Computed values

Formula; System; Method; Remark; Bader charge of the reacting C atom at the transition state [e]
pristine Ru(0001); "reaction Ru(tmm)(CO)3 → Ru(tmm)(CO)2* + CO* (Ru(tmm)(CO)3 = tricarbonyl(trimethylenemethane)ruthenium) at a full inhibitor layer of ethanethiol (bound by EtSH → C2H5S* + ½ H2; 6.3 per nm²), 1.57 nm² periodic slab model"; r2SCAN+rVV10; "a spectator ligand has slipped on or left its metal; an unconfirmed saddle; the inhibitors move aside, over an unknown barrier"; 0.70